Computed values

MgMnZn2N (P4/mmm)
functional: MACE-MPA-0 (machine-learned potential)
remark: not the ground state
frequency of the lowest Γ-point optical mode (negative values denote imaginary frequencies): -54.45 1/cm

MnGeN2 (P63/mmc)
functional: DFT-LDA
magnetic moment per atom: 0.58 μB per atom

C10H8BrN3O2 (P21/m), (001) in-plane biaxial strain of -2%
functional: r2SCAN meta-GGA
theoretical lowest direct band-gap energy E_dir: 2.505 eV

W2CoB2 (P4/mbm)
functional: DFT (PBEsol)
formation energy from the elements: -0.42 eV per atom

Fe2Pt3Ni3 (Cm)
functional: PET-OMat-S (machine-learned potential)
modulus of rigidity (Hill average): 77.86 GPa
E_Hill: 206.7 GPa
polycrystalline Poisson's ratio ν (Hill average): 0.327
polycrystalline longitudinal sound velocity: 4.689 km s⁻¹
vt (polycrystal): 2.376 km s⁻¹
Debye temperature from elastic constants: 336.0 K

MnRhCoSi (F-43m)
functional: PBEsol+DMFT
largest local d moment surviving at long times in the paramagnet: 3.585 μB
largest equal-time local magnetic moment of any d shell: 3.734 μB

HfCr2C2 (R-3m)
functional: r2SCAN meta-GGA
atomic volume: 10.9 Å³ per atom

ordered K2Na0.5Li0.5BP2 (Cm)
functional: GW (G₀W₀@HSE06)
threshold energy for strong absorption (10 per micrometer): 3.936 eV
reflectance R at λ = 589 nm: 13.64 %
index of refraction at 589 nm: 2.171
k at 589 nm: 0.000
index of refraction at 193 nm: 1.819
k at 193 nm: 0.991

La4Pd3Rh (P-1), P1 site ordering, fraction of unlike pairs = 50%
functional: PET-MAD-S 1.6 (machine-learned potential)
formation energy from the elements: -0.85 eV per atom

ordered ZrIrSi0.75Ge0.25 (Pm), -4.5% strain applied along the [100] axis
functional: r2SCAN+SOC
density of states within about 0.4 eV of the Fermi energy: 0.521 states/eV per atom

Fe5Sn (P-3m1), (0001) in-plane biaxial strain of -4.5%, no out-of-plane cell relaxation
functional: r2SCAN meta-GGA
magnetic moment per atom: 2.07 μB per atom

ZrRhPdCo (Pmmm)
functional: WC
density of states within about 0.2 eV of the Fermi energy: 0.885 states/eV per atom
average electron speed at the Fermi level: 2.862 10⁵ m/s
spin polarization near the Fermi level: -65.95 %
maximum site-projected spin moment: 1.427 μB

MgLi2SiS4 (I-42m)
functional: DFT-LDA
elastic modulus C13: 38.45 GPa
elastic modulus C33: 54.32 GPa
elastic modulus C44: 22.26 GPa
polycrystalline Poisson's ratio ν (Hill average): 0.333
polycrystalline longitudinal sound velocity: 5.897 km s⁻¹
vt (polycrystal): 2.948 km s⁻¹

CoMn3 (P4/nmm)
functional: DFT (PBEsol)
remark: doubtful
density of states within about 0.2 eV of the Fermi energy: 1.352 states/eV per atom
spin polarization near the Fermi level: -13.88 %
modulus of rigidity (Hill average): 147.1 GPa
E_Hill: 367.0 GPa
elastic modulus C11: 501.1 GPa
elastic modulus C12: 63.23 GPa

Au6InSb (I4/mmm)
functional: OFR2
atomic volume: 18.9 Å³ per atom

Mn5Fe4Pd (P4/mmm)
functional: DFT (PBEsol)
density of states within about 0.2 eV of the Fermi energy: 1.102 states/eV per atom
spin polarization near the Fermi level: 48.02 %
maximum site-projected spin moment: 3.063 μB
spin-orbit-induced magnetic anisotropy energy (positive for an easy axis): -0.006 meV per atom
magnetocrystalline anisotropy energy density (positive for an easy axis): -0.080 MJ/m³
local orbital moment on the most magnetic species: 0.013 μB

Mg8Te3Se5 (Cm)
functional: DFT-LDA
hole effective mass (harmonic mean over directions): 0.427 mₑ

Cs2Rb2KCuSb2 (R-3m), (10-10) in-plane biaxial strain of -1%
functional: GW (G₀W₀@r2SCAN)
theoretical energy band gap: 1.66 eV

NiZn7 (Fm-3m), (111) in-plane biaxial strain of -2.4%
functional: DFT (PBEsol)
atomic volume: 12.8 Å³ per atom

BaAg2ZrTeS2Se (P1)
functional: r2SCAN meta-GGA
remark: doubtful: it includes the strain energy of another functional's geometry
formation energy from the elements: -1.16 eV per atom

Na2Li2TaO4 (C2/m)
functional: DFT-LDA
remark: doubtful: it includes the strain energy of another functional's geometry
formation energy from the elements: -2.37 eV per atom

Cs2LiNF6 (Fm-3m), at 6 GPa
functional: DFT (PBEsol)
remark: without LO-TO splitting
maximum zone-center phonon frequency (no LO-TO splitting): 469 1/cm

BaCu4P2 (R-3m)
functional: PET-OMat-S (machine-learned potential)
modulus of rigidity (Hill average): 26.78 GPa
E_Hill: 72.82 GPa
elastic modulus C11: 152.1 GPa
elastic modulus C12: 70.03 GPa
elastic modulus C13: 48.43 GPa
elastic modulus C33: 143.3 GPa

CClN (P4/nmm)
functional: r2SCAN+D3(BJ)
remark: doubtful
hole effective mass (harmonic mean over directions): 4.522 mₑ